Computed values

vacuum-separated Hf₀.₅Zr₀.₅O₂ (110) slab containing 8 cation layers and constructed from the monoclinic structure (space group P21/c), Hf and Zr in alternate planes, with 3 × (O added as a peroxide) on each face per 38 Å² cell
functional: r²SCAN+rVV10
remark: not checked against measurements
distance between cation planes 1 and 2, counting from the side with the higher vacuum potential: 1.469 Å
distance between cation planes 2 and 3, counting from the side with the higher vacuum potential: 2.121 Å
distance between cation planes 3 and 4, counting from the side with the higher vacuum potential: 1.529 Å
distance between cation planes 4 and 5, counting from the side with the higher vacuum potential: 2.110 Å
distance between cation planes 5 and 6, counting from the side with the higher vacuum potential: 1.506 Å
distance between cation planes 6 and 7, counting from the side with the higher vacuum potential: 2.166 Å

Pbcn ZrO₂ (010) slab in vacuum (6 cation layers), indexed on a 5.0 × 5.6 × 5.2 Å cell, with 2 H2O taken up on each face per 26 Å² cell
functional: r²SCAN+rVV10
remark: not checked against measurements; the Pbcn crystal isn't quite a minimum; it may have no barrier to the lower form; only metastable
interlayer spacing between cation layers 1 and 2 (numbered from the surface, averaged over both faces): 2.857 Å
interlayer spacing between cation layers 2 and 3 (numbered from the surface, averaged over both faces): 2.837 Å
interlayer spacing between cation layers 3 and 4 (numbered from the surface, averaged over both faces): 2.832 Å